First-principles data

Hf2TaNbC4 (R-3m, no. 166) by DFT-PBEsol -> density of states within about 0.4 eV of the Fermi level 0.289 states/eV per atom